Calculated properties

We ran r2SCAN+rVV10 on the reaction AlCl3 → AlCl2* + Cl* at a full inhibitor layer of (dimethylamino)trimethylsilane (bound by SiMe3(NMe2) → SiC5H14N* + ½ H2; 2.0 per nm²), less one molecule per cell, on bare W(110) (1.48 nm² cell) and found that its d_TS(Al–Cl), reacting atoms is 2.71 Å, its d_TS(Al–W), reacting atoms is 2.88 Å and its d_TS(Cl–W), reacting atoms is 2.65 Å.